Computed values

GGA-PBEsol gives In3Br2I in P-6m2 a CBM effective mass of 0.15 mₑ.

rev-vdW-DF2 predicts that Sc3InO6 in Pm (at 4 GPa) has a CBM effective mass of 0.54 mₑ.

WC gives 3R-AlCuO2 (-0.8% equibiaxial strain in (0001)) a CBM effective mass of 0.64 mₑ.

GGA-PBEsol predicts that InGa6AlN8 in Cm (+3% uniaxial strain along [100], other dimensions held) has a CBM effective mass of 0.15 mₑ.

GGA-PBEsol gives Zn5S4Se in R3m a CBM effective mass of 0.15 mₑ.

RPBE gives Pb2ZrSnO6 in P4mm a CBM effective mass of 0.39 mₑ.

GGA-PBEsol gives GeSi3 in R3m (+1.2% uniaxial deformation along [0001]) (remark: doubtful: the k-points may have missed a band edge, or a crossing of bands) a CBM effective mass of 0.26 mₑ.

PBE+D3(BJ) predicts that HgPbTe2 in R3m ((0001) in-plane biaxial strain of +3.6%, no out-of-plane cell relaxation) has a CBM effective mass of 0.43 mₑ.

r²SCAN predicts that CdK4P2 in R-3m (+0.8% uniaxial deformation along [11-20]) has a CBM effective mass of 0.29 mₑ.

GGA-PBE predicts that Zn3CdS3Se in Cm (-0.8% equibiaxial strain in (001)) has a CBM effective mass of 0.14 mₑ.

r²SCAN predicts that zircon-type LuVO4 in I41/amd has a CBM effective mass of 1.17 mₑ.

GGA-PBEsol predicts that BiSbO4 in P21/c (-1.5% equibiaxial strain in (001)) has a CBM effective mass of 0.48 mₑ.

LAK gives MgHf2O5 in Cmcm a CBM effective mass of 0.50 mₑ.

When unstrained TiO2 (anatase, I41/amd) is measured, the electron mass is 1 m_e (single crystal). WC gives TiO2 in Fm-3m (in the unit cell of ZrO2) a CBM effective mass of 0.88 mₑ.

GGA-PBEsol predicts that InAl3P2As2 in R3m (-2.25% biaxial strain in the (0001) plane, other dimensions held) has a CBM effective mass of 0.32 mₑ.

r²SCAN gives an atomically thin sheet of Mo2S3Te (+3% in-plane biaxial strain) a CBM effective mass of 0.41 mₑ.

r²SCAN predicts that rhombohedral Al4C3 in R-3m (+3% equibiaxial strain in (0001)) has a CBM effective mass of 0.32 mₑ.

GGA-PBEsol gives ZrBaO3 in I4/mcm a CBM effective mass of 0.48 mₑ.

vdW-DF-cx gives Cd3Mg2SeTe4 in Cm (in the unit cell of Mg2Zn3SeTe4) a CBM effective mass of 0.13 mₑ.

RPBE gives Ga3Al3P5As in P3m1 (+1% biaxial strain in the (0001) plane) a CBM effective mass of 0.17 mₑ.

WC predicts that theta-Al2O3 in C2/m (+2% biaxial strain in the (001) plane) has a CBM effective mass of 0.35 mₑ.

GGA-PBE predicts that alpha-AlLiO2 (at 3 GPa) has a CBM effective mass of 0.52 mₑ.

GGA-PBE predicts that BiTlCs2F6 in Fm-3m has a CBM effective mass of 0.43 mₑ.

r²SCAN gives GaCuCl4 in P2/m (remark: doubtful) a CBM effective mass of 0.69 mₑ.

vdW-DF-cx gives Cd2TeSe in Cm (-3% uniaxial deformation along [010]) a CBM effective mass of 0.06 mₑ.

revPBE+D3(BJ) gives SnSiO4 in C2221 a CBM effective mass of 0.61 mₑ.

rev-vdW-DF2 gives LiBS2 in P3m1 (remark: doubtful: the k-points may have missed a band edge, or a crossing of bands) a CBM effective mass of 0.42 mₑ.

GGA-PBE predicts that SnCdTl2Te4 in I-42m (+0.75% uniaxial deformation along [110]) (remark: doubtful) has a CBM effective mass of 0.18 mₑ.

GGA-PBE predicts that Al3YO6 in R3 has a CBM effective mass of 0.41 mₑ.

WC gives Cs2FBr in Fm-3m a CBM effective mass of 0.35 mₑ.

GGA-PBEsol gives ZnHgPb2S4 in Cm a CBM effective mass of 0.22 mₑ.

mBJ predicts that ThLi2N2 in P-3 (at 6 GPa) has a CBM effective mass of 1.64 mₑ.